{"formula": "H-covered diamond(001)-2×1", "case": "neutral S atom on C's site, 1.01 nm² cell", "xc": "RPBE//r2SCAN+rVV10", "remark": "r2SCAN+rVV10 missed its lab check; a carrier lies partly on the slab's underside; its electronic state is in doubt", "E_seg(9→1), top layer, negative = favourable [eV]": -7.20, "E_seg(9→3), inter-row site, negative = favourable [eV]": -2.06, "energy of the atom in the fourth layer between the dimer rows relative to the ninth layer [eV]": -1.43, "ΔE_seg (L9 → L4, sub-dimer-row site), <0 favourable [eV]": 0.08, "ΔE_seg (L9 → L6), <0 favourable [eV]": -0.26, "segregation energy from the 9th atomic layer to the surface layer, with the displaced H of that site given off as ½ H2, negative if favorable [eV]": -7.52}